DFT results

Formula & Symmetry & System & Functional & Result \\
\hline
BaSr2ZnSi2O8 & #164 & - & rigid-ion Morse (force field) & average volume per atom 13.5 A^3/atom \\
Hf2CdC & R3m & - & PET-OMAD-S (machine-learned potential) & lowest optical-branch frequency at the BZ center (negative for an imaginary mode) 67.76 1/cm \\
WSi3C4 & #38 & -4.5% biaxial strain in the (001) plane & r2SCAN meta-GGA & average volume per atom 10.5 A^3/atom \\
KLiMg2Bi2 & P4mm & - & DFT (PBEsol) & stiffness matrix element C33 21.59 GPa; stiffness matrix element C44 2.74 GPa; VRH Poisson's ratio 0.308 \\